| crystal | space group | case | functional | remark | result |
|---|---|---|---|---|---|
| h-boron nitride | P6₃/mmc, No. 194 | boron-site carbon neighboring a vacancy on the boron sublattice (CB–VB), at the measured lattice, charge -2, C1 symmetry, atom: the defect's C, with 3 N as neighbours | DFT (r2SCAN) | - | on-site force constant (stiffest axis, with all other atoms held) 75.6 eV/Å²; on-site force constant (middle axis, with all other atoms held) 45.9 eV/Å²; on-site force constant (softest axis, with all other atoms held) 20.8 eV/Å² |
| HfO2 | Pca21 | Mg on Hf's site next to Si on Hf's site, charge -2, C1 symmetry, atom: the defect's Si, with 5 O as neighbours | DFT (r2SCAN) | the structure may be metastable in r2SCAN | on-site force constant (stiffest axis, with all other atoms held) 34.7 eV/Å²; on-site force constant (middle axis, with all other atoms held) 24.0 eV/Å²; on-site force constant (softest axis, with all other atoms held) 20.8 eV/Å² |
| AlN (aluminum nitride) | - | aluminum-site hafnium neighboring a nitrogen interstitial (Hf_Al–Nᵢ), charge +1, C1 but nearly Cs symmetry, atom: the defect's N, with 1 N, 2 Al and 1 Hf as neighbours | DFT (r2SCAN) | the structure changed as it relaxed | on-site force constant (stiffest axis, with all other atoms held) 49.8 eV/Å²; on-site force constant (middle axis, with all other atoms held) 16.9 eV/Å²; on-site force constant (softest axis, with all other atoms held) 9.86 eV/Å² |
| zinc-blende InP | F-43m | O on P's site, charge +1, Td symmetry, atom: the defect's O, with 4 In as neighbours | DFT (r2SCAN) | - | on-site force constant (stiffest axis, with all other atoms held) 4.32 eV/Å²; on-site force constant (middle axis, with all other atoms held) 4.30 eV/Å²; on-site force constant (softest axis, with all other atoms held) 4.28 eV/Å² |
| bixbyite indium(III) oxide | - | indium-site germanium neighboring oxygen-site nitrogen (GeIn–NO), charge +3, C1 symmetry, atom: the defect's N, with 1 O and 1 Ge as neighbours | DFT (r2SCAN) | - | on-site force constant (stiffest axis, with all other atoms held) 33.9 eV/Å²; on-site force constant (middle axis, with all other atoms held) 19.9 eV/Å²; on-site force constant (softest axis, with all other atoms held) 3.01 eV/Å² |
| ZnO (zinc(II) oxide) | - | zinc-site lithium neighboring zinc-site silicon (LiZn–SiZn), charge +1, Cs symmetry, atom: the defect's Li, with 4 O as neighbours | DFT (r2SCAN) | further local modes may be missing | on-site force constant (stiffest axis, with all other atoms held) 5.97 eV/Å²; on-site force constant (middle axis, with all other atoms held) 5.38 eV/Å²; on-site force constant (softest axis, with all other atoms held) 2.95 eV/Å² |
| monoclinic zirconium dioxide | - | oxygen-site carbon neighboring zirconium-site magnesium (CO–MgZr), charge -2, at a 3-fold site of O, C1 symmetry, atom: the defect's C, with 1 O and 3 Zr as neighbours | DFT (r2SCAN) | - | on-site force constant (stiffest axis, with all other atoms held) 24.4 eV/Å²; on-site force constant (middle axis, with all other atoms held) 10.2 eV/Å²; on-site force constant (softest axis, with all other atoms held) 8.94 eV/Å² |
| GaAs (gallium(III) arsenide) | - | gallium-site boron neighboring arsenic-site oxygen (BGa–OAs), charge -1, Cs symmetry, atom: the defect's O, with 1 B and 1 Ga as neighbours | DFT (r2SCAN) | - | on-site force constant (stiffest axis, with all other atoms held) 45.6 eV/Å²; on-site force constant (middle axis, with all other atoms held) 5.45 eV/Å²; on-site force constant (softest axis, with all other atoms held) 3.52 eV/Å² |
| θ-aluminum oxide | - | oxygen-site nitrogen neighboring the hydrogen interstitial (N_O–Hᵢ), charge 0, at a 3-fold site of O, Cs symmetry, atom: the defect's H, with 1 N as neighbours | DFT (r2SCAN) | - | on-site force constant (stiffest axis, with all other atoms held) 44.0 eV/Å²; on-site force constant (middle axis, with all other atoms held) 3.39 eV/Å²; on-site force constant (softest axis, with all other atoms held) 2.05 eV/Å²; harmonic zero-point energy with H less that with D 91 meV |
| MgO (magnesia) | - | oxygen-site nitrogen neighboring oxygen-site nitrogen (NO–NO), charge +3, C2v symmetry, atom: the other of the defect's two N, with 1 N and 4 Mg as neighbours | DFT (r2SCAN) | - | on-site force constant (stiffest axis, with all other atoms held) 85.7 eV/Å²; on-site force constant (middle axis, with all other atoms held) 19.6 eV/Å²; on-site force constant (softest axis, with all other atoms held) 6.12 eV/Å² |
| cubic scandia | Ia3̄, No. 206 | oxygen-site nitrogen neighboring a vacancy on the scandium sublattice (NO–VSc), charge -3, C1 symmetry, atom: the defect's N, with 3 Sc as neighbours | DFT (r2SCAN) | the defect has a further local mode, which wasn't calculated | on-site force constant (stiffest axis, with all other atoms held) 20.4 eV/Å²; on-site force constant (middle axis, with all other atoms held) 10.6 eV/Å²; on-site force constant (softest axis, with all other atoms held) 4.42 eV/Å² |
| zinc-blende GaP | F-43m | N on P's site next to O on P's site, charge 0, Cs symmetry, atom: the defect's O, with 3 Ga as neighbours | DFT (r2SCAN) | - | on-site force constant (stiffest axis, with all other atoms held) 10.4 eV/Å²; on-site force constant (middle axis, with all other atoms held) 9.49 eV/Å²; on-site force constant (softest axis, with all other atoms held) 3.32 eV/Å² |
| 2H-MoS2 | P63/mmc | F on S's site next to O on S's site, 2H polytype, at the measured lattice, charge 0, Cs symmetry, atom: the defect's F, with 3 Mo and 1 O as neighbours | DFT (r2SCAN) | - | on-site force constant (stiffest axis, with all other atoms held) 11.7 eV/Å²; on-site force constant (middle axis, with all other atoms held) 6.27 eV/Å²; on-site force constant (softest axis, with all other atoms held) 4.04 eV/Å² |
| GaN (gallium(III) nitride) | - | gallium-site silicon neighboring gallium-site zinc (SiGa–ZnGa), charge 0, C1 symmetry, atom: the defect's Si, with 4 N as neighbours | DFT (r2SCAN) | - | on-site force constant (stiffest axis, with all other atoms held) 33.1 eV/Å²; on-site force constant (middle axis, with all other atoms held) 28.9 eV/Å²; on-site force constant (softest axis, with all other atoms held) 27.9 eV/Å² |
| 4H-silicon carbide | - | silicon-site boron neighboring carbon-site chlorine (BSi–ClC), 4H polytype, charge -1, C1 symmetry, atom: the defect's B, with 3 C as neighbours | DFT (r2SCAN) | - | on-site force constant (stiffest axis, with all other atoms held) 22.2 eV/Å²; on-site force constant (middle axis, with all other atoms held) 21.6 eV/Å²; on-site force constant (softest axis, with all other atoms held) 11.3 eV/Å² |
| A-lanthana | - | oxygen interstitial neighboring an oxygen interstitial (Oᵢ–Oᵢ), charge -2, at a 6-fold site of O, C1 symmetry, atom: the defect's O nearest to O, with 1 O and 4 La as neighbours | DFT (r2SCAN) | - | on-site force constant (stiffest axis, with all other atoms held) 26.7 eV/Å²; on-site force constant (middle axis, with all other atoms held) 7.00 eV/Å²; on-site force constant (softest axis, with all other atoms held) 5.04 eV/Å² |
| HfZrO₄ (HZO) | Pc, No. 7 | oxygen-site nitrogen neighboring hafnium-site strontium (NO–SrHf), polar orthorhombic phase, Hf and Zr in alternate (001) planes, charge +2, at a 3-fold site of O, C1 symmetry, atom: the defect's N, with 2 O, 1 Zr, 1 Sr and 1 Hf as neighbours | DFT (r2SCAN) | - | on-site force constant (stiffest axis, with all other atoms held) 43.9 eV/Å²; on-site force constant (middle axis, with all other atoms held) 33.4 eV/Å²; on-site force constant (softest axis, with all other atoms held) 6.61 eV/Å² |
| α-SnO | P4/nmm | F on O's site next to N on O's site, charge 0, C2 symmetry, atom: the defect's N, with 4 Sn as neighbours | DFT (r2SCAN) | - | on-site force constant (stiffest axis, with all other atoms held) 14.9 eV/Å²; on-site force constant (middle axis, with all other atoms held) 12.5 eV/Å²; on-site force constant (softest axis, with all other atoms held) 10.1 eV/Å² |
| diamond-cubic Ge | Fd-3m | Be on Ge's site, at the measured lattice, charge -2, Td symmetry, atom: the defect's Be, with 4 Ge as neighbours | DFT (r2SCAN) | - | on-site force constant (stiffest axis, with all other atoms held) 8.71 eV/Å²; on-site force constant (middle axis, with all other atoms held) 8.70 eV/Å²; on-site force constant (softest axis, with all other atoms held) 8.67 eV/Å² |